When ordered W0.5Mo0.5O3 (No. 4) (+1% uniaxial strain along [100]) is calculated with PBE, the reciprocal of the direction-averaged inverse hole effective mass is 1.860 m₀.
We ran LDA on Sc2Y3B3N8 (Pm) (remark: doubtful) and found that its reciprocal of the direction-averaged inverse hole effective mass is 1.253 m₀.